{"compound": "Sn6AsTe3Se2", "space_group": "C2/m", "method": "r2SCAN+rVV10", "Vzz at the As nucleus [×10²¹ V/m²]": -2.14, "asymmetry parameter of the electric field gradient at As": 0.12, "As quadrupolar coupling constant CQ (absolute value) [MHz]": 16.1, "position of the highest-frequency peak in the arsenic NQR spectrum [MHz]": 8.06, "Vzz at the Se nucleus [×10²¹ V/m²]": -3.61, "asymmetry parameter of the electric field gradient at Se": 0.22}
{"compound": "BaPdPt2Si2", "space_group": "P-3m1", "method": "DFT (r2SCAN)", "Vzz at the Ba nucleus [×10²¹ V/m²]": -13.9, "asymmetry parameter of the electric field gradient at Ba": 0.00, "Ba quadrupolar coupling constant CQ (absolute value) [MHz]": 79.4, "position of the highest-frequency peak in the barium NQR spectrum [MHz]": 39.7, "Vzz at the Pd nucleus [×10²¹ V/m²]": 1.77, "asymmetry parameter of the electric field gradient at Pd": 0.00}
{"compound": "ScInO2Cl2", "space_group": "Pmm2", "method": "r2SCAN+rVV10", "Vzz at the Sc nucleus [×10²¹ V/m²]": -2.91, "asymmetry parameter of the electric field gradient at Sc": 0.91, "Sc quadrupolar coupling constant CQ (absolute value) [MHz]": 15.5, "position of the highest-frequency peak in the scandium NQR spectrum [MHz]": 3.02, "Vzz at the In nucleus [×10²¹ V/m²]": -6.14, "asymmetry parameter of the electric field gradient at In": 0.58}
{"compound": "CaRuGa4", "space_group": "Pmma", "method": "DFT (r2SCAN)", "Vzz at the Ca nucleus [×10²¹ V/m²]": 2.10, "asymmetry parameter of the electric field gradient at Ca": 0.95, "Ca quadrupolar coupling constant CQ (absolute value) [MHz]": 2.07, "position of the highest-frequency peak in the calcium NQR spectrum [MHz]": 0.401, "Vzz at the Ru nucleus [×10²¹ V/m²]": 1.75, "asymmetry parameter of the electric field gradient at Ru": 0.88}
{"compound": "monoclinic LaTaN₃", "space_group": "C2/m, monoclinic", "method": "DFT (r2SCAN)", "Vzz at the La nucleus [×10²¹ V/m²]": 24.5, "asymmetry parameter of the electric field gradient at La": 0.10, "La quadrupolar coupling constant CQ (absolute value) [MHz]": 122, "position of the highest-frequency peak in the lanthanum NQR spectrum [MHz]": 26.1, "Vzz at the Ta nucleus [×10²¹ V/m²]": 11.7, "asymmetry parameter of the electric field gradient at Ta": 0.45}
{"compound": "trigonal CdIBr", "space_group": "P3m1, trigonal", "method": "r2SCAN+rVV10", "Vzz at the Br nucleus [×10²¹ V/m²]": -8.57, "asymmetry parameter of the electric field gradient at Br": 0.00, "Br quadrupolar coupling constant CQ (absolute value) [MHz]": 64.0, "position of the highest-frequency peak in the bromine NQR spectrum [MHz]": 32.0}
{"compound": "trigonal Sr₃AlV₂O₉", "space_group": "P-3m1, trigonal", "method": "r2SCAN+U", "Vzz at the Al nucleus [×10²¹ V/m²]": 0.01}
{"compound": "monoclinic LiNiPaS₃", "space_group": "P2₁/m, monoclinic", "method": "DFT (r2SCAN)", "Vzz at the Li nucleus [×10²¹ V/m²]": -0.062, "asymmetry parameter of the electric field gradient at Li": 0.21, "Li quadrupolar coupling constant CQ (absolute value) [MHz]": 0.060, "position of the highest-frequency peak in the lithium NQR spectrum [MHz]": 0.030, "Vzz at the Ni nucleus [×10²¹ V/m²]": 3.34, "asymmetry parameter of the electric field gradient at Ni": 0.46}
{"compound": "orthorhombic Co₆NiPt₅", "space_group": "Immm, orthorhombic", "method": "DFT (r2SCAN)", "Vzz at the Ni nucleus [×10²¹ V/m²]": -1.04, "asymmetry parameter of the electric field gradient at Ni": 0.87, "Ni quadrupolar coupling constant CQ (absolute value) [MHz]": 4.06, "position of the highest-frequency peak in the nickel NQR spectrum [MHz]": 2.27}
{"compound": "monoclinic Sr₃Ca₂Zn₂", "space_group": "C2/m, monoclinic", "method": "DFT (r2SCAN)", "Vzz at the Ca nucleus [×10²¹ V/m²]": 1.01, "asymmetry parameter of the electric field gradient at Ca": 0.25, "Ca quadrupolar coupling constant CQ (absolute value) [MHz]": 0.997, "position of the highest-frequency peak in the calcium NQR spectrum [MHz]": 0.212, "Vzz at the Zn nucleus [×10²¹ V/m²]": -2.49, "asymmetry parameter of the electric field gradient at Zn": 0.41}
{"compound": "monoclinic KCuMgCl₅", "space_group": "C2/c, monoclinic", "method": "r2SCAN+U+rVV10", "Vzz at the K nucleus [×10²¹ V/m²]": 1.71, "asymmetry parameter of the electric field gradient at K": 0.24, "K quadrupolar coupling constant CQ (absolute value) [MHz]": 2.49, "position of the highest-frequency peak in the potassium NQR spectrum [MHz]": 1.26, "Vzz at the Cu nucleus [×10²¹ V/m²]": -18.2, "asymmetry parameter of the electric field gradient at Cu": 0.02}
{"compound": "tetragonal BaRhSnGe", "space_group": "P4/nmm, tetragonal", "method": "DFT (r2SCAN)", "Vzz at the Sn nucleus [×10²¹ V/m²]": -11.7, "asymmetry parameter of the electric field gradient at Sn": 0.00, "Vzz at the Ge nucleus [×10²¹ V/m²]": -2.35, "asymmetry parameter of the electric field gradient at Ge": 0.00, "Ge quadrupolar coupling constant CQ (absolute value) [MHz]": 11.2, "position of the highest-frequency peak in the germanium NQR spectrum [MHz]": 1.86}
{"compound": "BaSrBiInO6", "space_group": "P42/nnm", "method": "DFT (r2SCAN)", "Vzz at the Ba nucleus [×10²¹ V/m²]": -13.4, "asymmetry parameter of the electric field gradient at Ba": 0.50, "Ba quadrupolar coupling constant CQ (absolute value) [MHz]": 76.3, "position of the highest-frequency peak in the barium NQR spectrum [MHz]": 39.7, "Vzz at the Bi nucleus [×10²¹ V/m²]": 1.07, "asymmetry parameter of the electric field gradient at Bi": 0.79}
{"compound": "Ag3IBr6", "space_group": "P21", "method": "r2SCAN+rVV10", "Vzz at the I nucleus [×10²¹ V/m²]": -135, "asymmetry parameter of the electric field gradient at I": 0.33, "I quadrupolar coupling constant CQ (absolute value) [MHz]": 2249, "position of the highest-frequency peak in the iodine NQR spectrum [MHz]": 661}
{"compound": "monoclinic Ra₂Y(BO₃)₂Cl", "space_group": "P2₁/m, monoclinic", "method": "DFT (r2SCAN)", "Vzz at the Y nucleus [×10²¹ V/m²]": 3.24, "asymmetry parameter of the electric field gradient at Y": 0.14, "Vzz at the Cl nucleus [×10²¹ V/m²]": -1.24, "asymmetry parameter of the electric field gradient at Cl": 0.82, "Cl quadrupolar coupling constant CQ (absolute value) [MHz]": 2.44, "position of the highest-frequency peak in the chlorine NQR spectrum [MHz]": 1.35}
{"compound": "orthorhombic CuAuZn₂", "space_group": "Pmmn, orthorhombic", "method": "DFT (r2SCAN)", "Vzz at the Cu nucleus [×10²¹ V/m²]": -1.51, "asymmetry parameter of the electric field gradient at Cu": 0.74, "Cu quadrupolar coupling constant CQ (absolute value) [MHz]": 8.03, "position of the highest-frequency peak in the copper NQR spectrum [MHz]": 4.37, "Vzz at the Zn nucleus [×10²¹ V/m²]": 0.38, "asymmetry parameter of the electric field gradient at Zn": 0.35}
{"compound": "rhombohedral Sc₂PdZn₁₆", "space_group": "R3m, rhombohedral", "method": "DFT (r2SCAN)", "Vzz at the Pd nucleus [×10²¹ V/m²]": -0.46, "asymmetry parameter of the electric field gradient at Pd": 0.00, "Pd quadrupolar coupling constant CQ (absolute value) [MHz]": 7.32, "position of the highest-frequency peak in the palladium NQR spectrum [MHz]": 2.20}
{"compound": "cubic Ca₆Pb₂NH", "space_group": "Fm-3m, cubic", "method": "DFT (r2SCAN)", "Vzz at the Ca nucleus [×10²¹ V/m²]": -2.62, "asymmetry parameter of the electric field gradient at Ca": 0.00, "Ca quadrupolar coupling constant CQ (absolute value) [MHz]": 2.58, "position of the highest-frequency peak in the calcium NQR spectrum [MHz]": 0.553, "Vzz at the Pb nucleus [×10²¹ V/m²]": 0.00, "Vzz at the N nucleus [×10²¹ V/m²]": 0.00}
{"compound": "trigonal Mg₂In₂Se₅", "space_group": "P-3m1, trigonal", "method": "r2SCAN+rVV10", "Vzz at the Mg nucleus [×10²¹ V/m²]": 0.23, "asymmetry parameter of the electric field gradient at Mg": 0.00, "Mg quadrupolar coupling constant CQ (absolute value) [MHz]": 1.09, "position of the highest-frequency peak in the magnesium NQR spectrum [MHz]": 0.327, "Vzz at the In nucleus [×10²¹ V/m²]": -10.3, "asymmetry parameter of the electric field gradient at In": 0.00}
{"compound": "MnIr4Ga3", "space_group": "Pmmm", "method": "DFT (r2SCAN)", "Vzz at the Mn nucleus [×10²¹ V/m²]": 2.17, "asymmetry parameter of the electric field gradient at Mn": 0.89, "Mn quadrupolar coupling constant CQ (absolute value) [MHz]": 17.3, "position of the highest-frequency peak in the manganese NQR spectrum [MHz]": 4.66}
{"compound": "tetragonal MgAg₆In₂", "space_group": "P4₂/mnm, tetragonal", "method": "DFT (r2SCAN)", "Vzz at the Mg nucleus [×10²¹ V/m²]": 0.24, "asymmetry parameter of the electric field gradient at Mg": 0.52, "Mg quadrupolar coupling constant CQ (absolute value) [MHz]": 1.14, "position of the highest-frequency peak in the magnesium NQR spectrum [MHz]": 0.327, "Vzz at the In nucleus [×10²¹ V/m²]": 0.48, "asymmetry parameter of the electric field gradient at In": 0.06}
{"compound": "tetragonal Ni₂Pt₂SnSi", "space_group": "P4mm, tetragonal", "method": "DFT (r2SCAN)", "Vzz at the Si nucleus [×10²¹ V/m²]": -2.52, "asymmetry parameter of the electric field gradient at Si": 0.00}
{"compound": "scheelite-type silver pertechnetate", "method": "DFT (r2SCAN)", "Vzz at the O nucleus [×10²¹ V/m²]": 4.22, "asymmetry parameter of the electric field gradient at O": 0.51, "O quadrupolar coupling constant CQ (absolute value) [MHz]": 2.61, "position of the highest-frequency peak in the oxygen NQR spectrum [MHz]": 0.749}
{"compound": "monoclinic Y₆GeAs₂Te₃", "space_group": "C2/m, monoclinic", "method": "r2SCAN+rVV10", "Vzz at the Ge nucleus [×10²¹ V/m²]": 0.77, "asymmetry parameter of the electric field gradient at Ge": 0.06, "Ge quadrupolar coupling constant CQ (absolute value) [MHz]": 3.63, "position of the highest-frequency peak in the germanium NQR spectrum [MHz]": 0.604, "Vzz at the As nucleus [×10²¹ V/m²]": 0.98, "asymmetry parameter of the electric field gradient at As": 0.04}
{"compound": "tetragonal Cr₃Ni₁₂In", "space_group": "P4/mmm, tetragonal", "method": "DFT (r2SCAN)", "Vzz at the In nucleus [×10²¹ V/m²]": 1.34, "asymmetry parameter of the electric field gradient at In": 0.00, "In quadrupolar coupling constant CQ (absolute value) [MHz]": 25.1, "position of the highest-frequency peak in the indium NQR spectrum [MHz]": 4.18}
{"compound": "tetragonal SrCo₄Ge₆", "space_group": "I-42m, tetragonal", "method": "DFT (r2SCAN)", "Vzz at the Sr nucleus [×10²¹ V/m²]": 7.68, "asymmetry parameter of the electric field gradient at Sr": 0.00, "Sr quadrupolar coupling constant CQ (absolute value) [MHz]": 56.7, "position of the highest-frequency peak in the strontium NQR spectrum [MHz]": 9.44, "Vzz at the Co nucleus [×10²¹ V/m²]": -3.60, "asymmetry parameter of the electric field gradient at Co": 0.97}
{"compound": "Ti2VZnC", "space_group": "P4/mmm", "method": "DFT (r2SCAN)", "Vzz at the C nucleus [×10²¹ V/m²]": -0.55, "asymmetry parameter of the electric field gradient at C": 0.04}
{"compound": "Cs2KBiCl6", "space_group": "P21/c", "method": "r2SCAN+rVV10", "Vzz at the Cs nucleus [×10²¹ V/m²]": 2.89, "asymmetry parameter of the electric field gradient at Cs": 0.72, "Cs quadrupolar coupling constant CQ (absolute value) [MHz]": 0.240, "position of the highest-frequency peak in the cesium NQR spectrum [MHz]": 0.049, "Vzz at the K nucleus [×10²¹ V/m²]": -0.32, "asymmetry parameter of the electric field gradient at K": 0.52}
{"compound": "trigonal KNiIO₆ (potassium nickel(IV) periodate)", "space_group": "P312, trigonal", "method": "DFT (r2SCAN)", "Vzz at the O nucleus [×10²¹ V/m²]": -14.1, "asymmetry parameter of the electric field gradient at O": 0.71, "O quadrupolar coupling constant CQ (absolute value) [MHz]": 8.73, "position of the highest-frequency peak in the oxygen NQR spectrum [MHz]": 2.42}
{"compound": "monoclinic CsKCoCl₄", "space_group": "P2₁/m, monoclinic", "method": "r2SCAN+U+rVV10", "Vzz at the Cs nucleus [×10²¹ V/m²]": 3.24, "asymmetry parameter of the electric field gradient at Cs": 0.50, "Cs quadrupolar coupling constant CQ (absolute value) [MHz]": 0.269, "position of the highest-frequency peak in the cesium NQR spectrum [MHz]": 0.056, "Vzz at the K nucleus [×10²¹ V/m²]": -1.30, "asymmetry parameter of the electric field gradient at K": 0.95}
{"compound": "tetragonal InGaS₂", "space_group": "I4/mcm, tetragonal", "method": "DFT (r2SCAN)", "Vzz at the In nucleus [×10²¹ V/m²]": -27.7, "asymmetry parameter of the electric field gradient at In": 0.00, "In quadrupolar coupling constant CQ (absolute value) [MHz]": 517, "position of the highest-frequency peak in the indium NQR spectrum [MHz]": 86.1, "Vzz at the Ga nucleus [×10²¹ V/m²]": -1.65, "asymmetry parameter of the electric field gradient at Ga": 0.00}
{"compound": "hexagonal Mg₁₅Zr", "space_group": "P-6m2, hexagonal", "method": "DFT (r2SCAN)", "Vzz at the Zr nucleus [×10²¹ V/m²]": 2.55, "asymmetry parameter of the electric field gradient at Zr": 0.00, "Zr quadrupolar coupling constant CQ (absolute value) [MHz]": 10.8, "position of the highest-frequency peak in the zirconium NQR spectrum [MHz]": 3.25}